Relaxed structures from a DFT study of the reaction H2* + F* → HF* + H* on Ir(211) precovered with 14.6 F per nm²

They can include metastable forms and reference structures, such as a clean host or a free molecule. Learned potentials proposed many of the starting structures, and made any amorphous part.

A slab (F16Ir72), relaxed in rev-vdW-DF2 with the first 36 atoms held:
88
Lattice="10.5678 0 0 -2.1136 10.3543 0 0 0 25" pbc="T T F"
Ir 9.511 0.863 6
Ir 7.397 2.589 6
Ir 5.284 4.314 6
Ir 3.17 6.04 6
Ir 1.057 7.766 6
Ir -1.057 9.492 6
Ir 3.523 0 6.788
Ir 1.409 1.726 6.788
Ir -0.705 3.451 6.788
Ir 7.75 5.177 6.788
Ir 5.636 6.903 6.788
Ir 3.523 8.629 6.788
Ir 5.988 0.863 7.575
Ir 3.875 2.589 7.575
Ir 1.761 4.314 7.575
Ir -0.352 6.04 7.575
Ir 8.102 7.766 7.575
Ir 5.988 9.492 7.575
Ir 0 0 8.363
Ir 8.454 1.726 8.363
Ir 6.341 3.451 8.363
Ir 4.227 5.177 8.363
Ir 2.114 6.903 8.363
Ir 0 8.629 8.363
Ir 2.466 0.863 9.151
Ir 0.352 2.589 9.151
Ir 8.806 4.314 9.151
Ir 6.693 6.04 9.151
Ir 4.579 7.766 9.151
Ir 2.466 9.492 9.151
Ir 7.045 0 9.938
Ir 4.932 1.726 9.938
Ir 2.818 3.451 9.938
Ir 0.705 5.177 9.938
Ir -1.409 6.903 9.938
Ir 7.045 8.629 9.938
Ir 9.491 0.856 10.697
Ir 7.374 2.567 10.735
Ir 5.268 4.295 10.73
Ir 3.15 6.013 10.729
Ir 1.041 7.743 10.732
Ir -1.055 9.463 10.706
Ir 1.396 1.69 11.467
Ir 9.838 3.448 11.474
Ir 7.74 5.17 11.501
Ir 5.624 6.892 11.503
Ir 3.515 8.624 11.5
Ir 1.401 10.338 11.512
Ir 5.978 0.878 12.35
Ir 3.855 2.584 12.345
Ir 1.773 4.32 12.33
Ir 8.099 7.77 12.32
Ir 5.994 9.491 12.316
Ir -0.333 6.032 12.354
Ir 8.496 1.758 13.047
Ir 4.266 5.224 13.045
Ir 0.024 8.673 13.045
Ir 8.434 10.343 13.03
Ir 6.378 3.507 13.055
Ir 2.167 6.959 13.052
Ir 0.351 2.554 13.738
Ir 2.407 0.866 13.801
Ir 8.826 4.319 13.796
Ir 6.717 6.066 13.793
Ir 4.601 7.802 13.789
Ir 2.488 9.518 13.807
Ir 4.795 1.629 14.623
Ir 2.678 3.311 14.605
Ir 0.623 4.988 14.619
Ir 9.081 6.838 14.598
Ir 7.078 8.671 14.586
Ir 4.918 10.29 14.602
F 8.38 1.452 15.139
F 6.092 3.182 15.094
F 3.972 4.882 15.078
F 1.896 6.577 15.078
F -0.165 8.345 15.099
F 1.866 0.463 15.621
F 8.475 3.893 15.639
F 6.377 5.706 15.645
F 4.302 7.394 15.636
F 2.154 9.085 15.644
F 5.923 0.746 16.17
F 3.715 2.401 16.224
F -0.476 5.902 16.165
F 8.073 7.819 16.186
F 6.026 9.431 16.197
F 1.566 4.082 16.254
